First-principles data

crystal, space group, method, result
Y2N, P-3m1, HSE, formation energy from the elements -1.11 eV per atom
BiScSr2O6, R-3, r²SCAN, m_e* 0.63 m_0